Task: estimate the r²SCAN result for a Ga atom (bonded to 5 O; to 4 O without the defect; 3.44 Å from the defect) at an O vacancy holding two H (charge 0; as two H on metals; the missing O was bonded to 2 Ga and 1 Zn; nearest metals Ga at 1.8 Å, Zn at 2.0 Å, Ga at 2.8 Å, Zn at 3.2 Å and Zn at 3.3 Å) in amorphous GaZnO_x (Ga/Zn = 1/5) (remark: not checked against measurements; a learned potential made the glass; includes a lasting rearrangement of the glass; with the core hole its sign may differ).
Answer: initial-state Ga 1s binding-energy shift (relative to its element's mean in the defect-free film) 0.46 eV and initial-state Ga 1s binding-energy shift (relative to the same atom without the defect) 0.44 eV

Task: estimate the LAK on r2SCAN geometries result for an O atom (bonded to 3 In; 3.35 Å from the defect) at interstitial H (charge +1; as a hydroxyl; nearest metals Zn at 2.4 Å, Zn at 2.5 Å, Zn at 2.5 Å, In at 2.6 Å and In at 2.7 Å) in amorphous indium gallium zinc oxide with an atomic ratio of In:Ga:Zn = 5:1:3 (remark: such values missed their lab check; a learned potential made the glass; the structure isn't a minimum in HSE06; includes a lasting rearrangement of the glass).
Answer: quadrupole coupling C_Q of ¹⁷O 5.16 MHz

Q: What does r²SCAN give for vacancy-assisted rhenium migration in tetragonal Al3Ru2 (I4/mmm) (Al sublattice, paired with V_Al, rich limits at the elemental references or the onset of spontaneous vacancy formation, other compounds not considered) (remark: this method missed its lab check; diffusion in real samples may be far faster)?
A: The activation energy of diffusion with equilibrium vacancies (Ru-rich) is 2.91 eV and the activation energy of diffusion with equilibrium vacancies (Al-rich) is 4.19 eV.

Task: estimate the HSE06-D3(BJ)//r2SCAN+rVV10 result for the reaction NH2(g) + H* → NH3(g) (abstraction by a radical) at a surface N adatom on 2×2-reconstructed InN(0001) surface with N adatoms and H coverage (cell cross-section 1.30 nm² parallel to the surface) (remark: r2SCAN+rVV10 missed its lab check on barriers; the surface has already gained unpaired spins).
Answer: activation barrier (from the adsorbed state) 0.44 eV and overall barrier (largest rise from any state to a later one, desorption included) 1.36 eV

Task: estimate the B2GP-PLYP-D3(BJ)//ωB97X-D3(BJ) result for the gas-phase dissociative ionization e⁻ + Sb(NEtMe)2(OH) → Sb(NEtMe)(OH) + NEtMe⁺ (rearranged) + 2 e⁻ (remark: not checked against measurements).
Answer: thermochemical threshold energy at 0 K 7.61 eV

Q: What does ωB97X-D3(BJ) give for the transition state of the gas-phase abstraction MoH2(EtCp)2 + H → MoH2(cyclo[C(CHCH3)CHCHCHCH])(EtCp) + H2 (doublet reaction channel)?
A: The C-H distance (breaking bond) is 1.32 Å, the C-H Mayer bond order (breaking bond) is 0.49, the H-H distance (forming bond) is 0.96 Å and the H-H Mayer bond order (forming bond) is 0.49.

Task: estimate the r2SCAN+rVV10 result for the clean Ag(111) surface after uptake of 6.9 F atoms/nm² (simulation cell with a 0.86 nm² cross-section parallel to the surface) (remark: from a provisional projection).
Answer: mean F-Ag ICOHP (added F bonded to 3 Ag, in an fcc hollow) -0.90 eV and mean F-Ag bond order ICOBI (added F bonded to 3 Ag, in an fcc hollow) 0.12

Task: estimate the RPBE//rev-vdW-DF2 result for CH3CH2I* → CH2CH2I* + H* on Rh(111) at an hfac precoverage of 1.3 nm⁻² (1.57 nm² cell, hfac: hexafluoroacetylacetonate) (remark: any barrier to entering the layer is left out; further bonds break past the saddle).
Answer: energy of the transition state relative to the gas-phase reactant 0.64 eV

Q: What does r2SCAN+rVV10//rev-vdW-DF2 give for the reaction BH3* + F* → BH2* + HF* on Ru(0001) precovered with 11.8 F per nm² (1.02 nm² cell) (remark: the same calculation in rev-vdW-DF2 missed its lab check on clean surfaces' barriers; an adsorbed state may be short-lived; only an estimate, as no saddle converged)?
A: The reverse activation barrier from the separately adsorbed products is 2.00 eV.

Task: estimate the ωB97M-V/SMD//B3LYP-D4 result for Si-H bond oxidation by H2O2 in water (SiGe cluster model Si(GeH3)(SiH3)2-H) (3 additional explicit water molecules, 1 M etchant, stepwise oxidation) (remark: this method missed its lab check; in ωB97M-V/SMD it lies below a neighboring minimum, so is no barrier from that side).
Answer: Gibbs energy of the first transition state relative to the separated reactants (Si-O forms and 2 H transfers, 25 °C) 104.2 kJ/mol

Task: estimate the ωB97X-D3(BJ) result for gaseous MnCp(CO)2(NCMe) (name: (acetonitrile)dicarbonyl(cyclopentadienyl)manganese).
Answer: largest C-Mn-N angle 94 degrees and Cp-Mn-N angle 122 degrees

Task: estimate the binary-encounter-Bethe (BEB) theory on G0W0 levels//ωB97X-D3(BJ) result for gaseous SnF3(NH2) (name: amidotrifluorotin) (remark: this method missed its lab check).
Answer: peak total electron-impact ionization cross section 8.97 Å²

Q: What does r2SCAN+rVV10//rev-vdW-DF2 give for solid Fe(C5H4I)(C5H5) (C5H4I has SMILES Ic1cc[cH-]c1) (molecular crystal, space group Pc, 4 formula units per primitive cell) (remark: the same calculation in rev-vdW-DF2 missed its lab check on differences between like compounds; melting and decomposition are ignored)?
A: The log10 of the vapor pressure in Pa (25 °C) is -0.6, the log10 of the vapor pressure in Pa (75 °C) is 1.7, the log10 of the vapor pressure in Pa (125 °C) is 3.3 and the sublimation temperature at a vapor pressure of 1 Torr is 361 K.

Task: estimate the TASK result for C_O point defect close to the interface of amorphous Al2O3 on amorphous InGaZn4O7 (6.6 Å from interface 1 on the amorphous InGaZn4O7 side) (remark: one site in one model; the glass itself may hold the carrier; includes a wider rearrangement of the stack; the same calculation in HSE06 missed its lab check).
Answer: transition level above valence band of amorphous InGaZn4O7 (+2/-2) 1.68 eV

Task: estimate the B3LYP-D4/C-PCM with no outer waters result for aqueous [Ge(H2PO4)(H2O)3]⁺ (seesaw, singlet, ligand bound by 1 phosphoryl O, protonated at phosphoryl O ×2; ligand, in any protonation state: phosphate).
Answer: highest harmonic wavenumber 3826 cm-1

Q: What does r2SCAN molecular dynamics give for one impact of a neutral 25 eV He atom on NH2- and NH-terminated a-Si3N4 (rearranged structure) (incident along the normal, aimed at a point 0.1 Å from the highest Si atom, on a line that passes 0.60 Å from H 0.7 Å above the top and 0.66 Å from N at the top, slab at 0 K) (remark: one trajectory, not a mean; a learned potential made the glass)?
A: The greatest depth of the He (below the host's highest atom, negative above it) is 0.16 Å, the closest approach of the projectile to any H atom is 0.83 Å, the closest approach of the projectile to any N atom is 1.13 Å, the closest approach of the projectile to any Si atom is 1.91 Å, the greatest recoil energy of any of the slab's Si atoms is 0.67 eV and the greatest recoil energy of any of the slab's N atoms is 4.78 eV.

Q: What does r²SCAN give for an interstitial O defect in the near-interface region of a HfO2/SiO2/Si0.75Ge0.25(001) stack with the Si0.75Ge0.25 strained to match Si (0.0 Å into the Si0.75Ge0.25 from interface 1, the upper (001) face of Si0.75Ge0.25 against SiO2, bonded to 2 Si at charge 0, bonded to 2 Si at charge -2) (remark: one site in one model; its rebonding leaves an atom further out short of a bond; the defect moves or rebonds away from this site; not converged with the cell's size; the same calculation in HSE06 missed its lab check)?
A: The effective correlation energy U (charge -1) is -1.86 eV.

Task: estimate the ωB97X-D3(BJ) result for the gas-phase transition state en route from MoO2Br2 and H2S to the addition product MoO(OH)(SH)Br2 (via the spin-singlet route).
Answer: magnitude of the imaginary frequency 1539 cm-1 and total Hirshfeld charge on the first reactant's atoms -0.08 e

Task: estimate the HSE06 on r2SCAN+rVV10 geometries result for a bilayer of GaSe-type GaInS2 (S-Ga-In-S from the bottom) in AbbA BaaB stacking (stacking listed bottom to top, anions in uppercase) (remark: not checked against measurements).
Answer: calculated band gap 2.33 eV

Q: What does r2SCAN+rVV10 give for a shorted capacitor of wurtzite Al0.86B0.14N (0001) between W(111) electrodes (8 cation planes thick, ordered alloy with zigzag chains of the rarer cation, bcc W strained to fit the film, abrupt single-domain model, planes counted from the interface that the polarization points away from) (remark: not checked against measurements)?
A: The mean cation Bader charge in cation plane 7 is 2.36 e and the mean cation Bader charge in cation plane 8 is 2.11 e.

Task: estimate the r²SCAN result for a Zn atom (bonded to 4 O; 3.80 Å from the defect) at an O vacancy holding two H (charge 0; as two H on metals; the missing O was bonded to 1 Ga and 2 Zn; nearest metals Ga at 1.8 Å, Zn at 2.0 Å, Zn at 2.1 Å, Zn at 2.8 Å and Zn at 3.7 Å) in amorphous GaZnO_x (Ga/Zn = 1/1) (remark: such values missed their lab check; a learned potential made the glass).
Answer: quadrupole coupling C_Q of ⁶⁷Zn -30.8 MHz and field-gradient asymmetry η 0.39

Q: What does binary-encounter-Bethe (BEB) theory on G0W0 levels//ωB97X-D3(BJ) give for gaseous benzotriazole (remark: not checked against measurements)?
A: The electron-impact ionization rate coefficient (Maxwellian electrons, kT = 2 eV) is 5.5e-16 m³/s, the electron-impact ionization rate coefficient (Maxwellian electrons, kT = 3 eV) is 4.1e-15 m³/s, the electron-impact ionization rate coefficient (Maxwellian electrons, kT = 5 eV) is 2.5e-14 m³/s and the electron-impact ionization rate coefficient (Maxwellian electrons, kT = 10 eV) is 1.3e-13 m³/s.

Q: What does ωB97M-V//r2SCAN+rVV10 give for the reaction O-AlMe(OiPr)* + H2O2 → O-Al(OMe)(OiPr)* + H2O (oxidant's insertion; following O-H* + AlMe2(OiPr) → O-AlMe(OiPr)* + CH4; the grafted Al is bonded to one O and one OH of the surface) on hydroxylated α-Al2O3(0001), with 15.3 bridging OH per nm² (1.37 nm² cell) (remark: not checked against measurements)?
A: The adsorption energy before reaction (negative if bound) is -0.94 eV, the reaction energy (from the separated reactants to the separated products) is -4.00 eV, the reaction energy (from the separated reactants to the adsorbed products, before desorption) is -4.69 eV and the desorption energy of the gaseous product is 0.69 eV.

Task: estimate the HSE06 on r2SCAN geometries result for an O atom (bonded to 1 In and 2 Ga; 3.74 Å from the defect) at an O vacancy holding one H (charge +1; as H on metal; the missing O was bonded to 1 In and 2 Ga; nearest metals Ga at 1.9 Å, In at 2.3 Å, Ga at 2.8 Å, In at 3.5 Å and In at 3.6 Å) in amorphous InGaO_x (In/Ga = 1/1) (remark: such values missed their lab check; a learned potential made the glass).
Answer: quadrupole coupling C_Q of ¹⁷O 4.28 MHz